Calculated properties

1. Zn2SnO4 (P4122) with 25% of the Sn sites occupied by W (3.1×10²¹ cm⁻³), periodic charge-neutral doping, pristine r2SCAN lattice constants, SOC not included: TASK on r2SCAN geometries (remark: not checked against measurements) computed first moment of the majority-spin W d-derived in-gap band, measured from the VBM 2.67 eV, computed E_d,min − E_V for the majority-spin W d level in the gap 2.49 eV, computed top of the spin-majority W d states within the gap relative to the valence band maximum 2.81 eV, electron filling of the spin-majority W d-derived gap level 100 %, share on W of the majority-spin W d level in the gap 73 %
2. W-doped Zn2SnO4 (P4122) with 3.12% of the Zn sites substituted (7.7×10²⁰ cm⁻³), ordered neutral dopants, site CN = 6 (O neighbors), undoped-host lattice (r2SCAN), site sym. 2, w/o SOC: TASK on r2SCAN geometries (remark: not checked against measurements) computed first moment of the majority-spin W d-derived in-gap band, measured from the VBM 2.57 eV, computed E_d,min − E_V for the majority-spin W d level in the gap 2.35 eV, computed top of the spin-majority W d states within the gap relative to the valence band maximum 2.71 eV, electron filling of the spin-majority W d-derived gap level 100 %, share on W of the majority-spin W d level in the gap 78 %